Computed values

r²SCAN run on V2IrN (space group R-3m) finished: plasma energy ħω_p = 5.67 eV, square root of the mean-square Fermi velocity = 5.26 ×10⁵ m/s, ρ·λ = 8.41 ×10⁻¹⁶ Ω m², minimum unscreened plasma frequency = 3.85 eV, largest intraband plasma frequency = 6.39 eV, resistivity–mean free path product along the best axis = 6.73 ×10⁻¹⁶ Ω m²
r2SCAN+rVV10 run on NbSBr3 (space group C2/c) finished: E(VB) − E(VB−1) = 0.06 eV
r2SCAN+rVV10 run on SrScSb (space group P4/nmm) finished: Fermi-level density of states = 0.62 per eV per atom
r²SCAN run on Pr3Os4Ge13 (space group Pm-3n) finished: mean atomic volume = 19 A^3/atom
r2SCAN+rVV10 run on orthorhombic SiAs2 finished: stiffness matrix element C11 = 29.6 GPa, stiffness matrix element C12 = 10.3 GPa, stiffness matrix element C13 = 19.3 GPa, stiffness matrix element C22 = 33.2 GPa, stiffness matrix element C23 = 12.3 GPa, stiffness matrix element C33 = 143 GPa
r²SCAN run on BaSrZn (space group I4mm) finished: normalized volume derivative of the magnetic moment, (V/M)(dM/dV) = 2.37
HSE06 run on Cs3Ba2NpO6 (space group C2/m) finished: calculated direct gap E_g^dir = 2.73 eV
r²SCAN run on Sc4GeC2Sb (space group P-6m2) finished: Fermi-level density of states = 0.30 per eV per atom
r²SCAN run on CaMg8Ir4 (space group I4/mmm) finished: intensity reflection coefficient at 450 nm = 43 %, intensity reflection coefficient at 550 nm = 49 %, intensity reflection coefficient at 633 nm = 49 %, intensity reflection coefficient at 650 nm = 50 %
r²SCAN run on TiNbPt6 (space group P4/mmm) finished: average volume of titanium atoms by Bader partitioning = 9.0 Å3, average volume of niobium atoms by Bader partitioning = 11.7 Å3, average volume of platinum atoms by Bader partitioning = 17.1 Å3
r²SCAN run on YPd2Sn4 (space group Pnma) finished: maximum ρλ over the transport axes = 39.9 ×10⁻¹⁶ Ω m²
r²SCAN run on Ta5Ru6In (space group P2/m) finished: Ta-5d N(E_F) per eV per Ta atom = 0.65, Ru-4d N(E_F) per eV per Ru atom = 0.59, In-5s N(E_F) per eV per In atom = 0.021, In-5p N(E_F) per eV per In atom = 0.21